First-principles data

clean Ge0.875Sn0.125(001)-2×1, strained to the lattice of Ge (−1.9%), reaction BH3(g) → BH2* + H* (dissociative adsorption) at the two atoms of one dimer (bare Ge and bare Ge), 2.56 nm² cell by r²SCAN+rVV10 (remark: one random arrangement of the alloy; other bonds change too) => B–Ge distance for the bond formed in the reaction, in the product 1.99 Å, H–Ge distance for the bond formed in the reaction, in the product 1.55 Å
clean Si0.75Ge0.25(001)-2×1, strained to the lattice of Si (−1.0%), reaction BH3(g) → BH2* + H* (dissociative adsorption) at the two atoms of one dimer (bare Ge and bare Ge), 2.36 nm² cell by r²SCAN+rVV10 (remark: one random arrangement of the alloy) => B–Ge distance for the bond formed in the reaction, in the product 1.97 Å, H–Ge distance for the bond formed in the reaction, in the product 1.54 Å
bare Ge(100), with buckled dimers (p(2×2)), reaction BCl3 → BCl2* + Cl*, 1.28 nm² cell by r²SCAN+rVV10 => B-Ge distance of the bond formed in the reaction, in the product geometry 2.05 Å, Cl-Ge distance of the bond formed in the reaction, in the product geometry 2.21 Å
clean Si(001)-2×1 with its outermost two layers replaced by Ge, reaction BH3(g) → BH2* + H* (dissociative adsorption) at the two atoms of one dimer (bare Ge and bare Ge), 2.36 nm² simulation cell by r²SCAN+rVV10 => B–Ge distance for the bond formed in the reaction, in the product 1.98 Å, H–Ge distance for the bond formed in the reaction, in the product 1.55 Å